When a (110) slab of CoCrO₄ (cobaltous chromate) in Cmcm (d_slab = 13.4 Å) is calculated with HSE12s (remark: doubtful: this k-mesh is coarse for a metal), the EA is 4.01 eV. When a (11-20)-oriented AsBaO₆V surface in P312 (d_slab = 7.5 Å) is calculated with SCAN, the EA is 5.27 eV. We ran MGGAC on the (001) surface of LiYF4 in I41/a (10.7 Å film) and found that its EA is 1.19 eV. When an atomically thin sheet of ScInS₃ (scandium indium sulfide) in Cmc2₁ (2L) is calculated with TM, the EA is 4.41 eV. We ran r²SCAN on the (11-20) surface of SnGeSeTe in R3m (8.4 Å film) and found that its EA is 4.00 eV. When the (010) surface of GaAl2As2Sb in Imm2 (12.4 Å film) is calculated with r²SCAN, the EA is 3.98 eV. We ran HSE06 on a (11-20)-oriented Pb₄SeSnTe₄ surface in R-3m (d_slab = 9.0 Å) and found that its EA is 3.62 eV. When an atomically thin sheet of HfS₃SeZr in C2/m (1 ML) is calculated with LDA, the EA is 5.56 eV. When a (001) slab of SrY₂F₈ (strontium yttrium fluoride) in C2 (d_slab = 10.3 Å) is calculated with PBEsol, the EA is 1.53 eV. When an atomically thin sheet of S₂Sb in C2/m (2L) is calculated with HSEsol, the EA is 3.33 eV. We ran r²SCAN+D3(BJ) on a sheet of ZrPtSSe3 in Cm (1 layer) (remark: doubtful) and found that its EA is 4.83 eV. When the (100) surface of YInGaN3 in P21 (10.6 Å film) is calculated with PBEsol, the EA is 4.50 eV.